{"formula": "wurtzite AlN", "sg": "P63mc", "case": "Sr on Al's site, charge +1, spin 1, about Cs symmetry, nucleus: Al with 4 N at 1.85 to 1.90 Å, 1.9 Å from the atom with the most spin, mean of 4 alike", "xc": "DD-PBE0 on HSE06 geometries", "remark": "the isotropic part lacks core polarization", "²⁷Al Fermi contact coupling A_iso [MHz]": -13.1, "²⁷Al anisotropic hyperfine constant b (A∥ = a + 2b) [MHz]": 0.39}
{"formula": "sapphire (aluminum oxide)", "case": "oxygen monovacancy complexed with gallium at the aluminum position (VO–GaAl), charge -1, spin 1/2, about C1 symmetry, nucleus: Al with 5 O at 1.79 to 2.09 Å, 2.51 Å from the atom with the most spin", "xc": "DD-PBE0 on HSE06 geometries", "remark": "the isotropic part lacks core polarization", "²⁷Al Fermi contact coupling A_iso [MHz]": 295, "²⁷Al anisotropic hyperfine constant b (A∥ = a + 2b) [MHz]": 15.8}